W$_{2}$N [I4$_{1}$/amd] (crystal structure from r2SCAN) was studied in LAK (remark: the lattice has imaginary phonons at 295 K in one or more functionals), where its ⟨v$_{F}$⟩ equals 5.63 ×10⁵ m/s.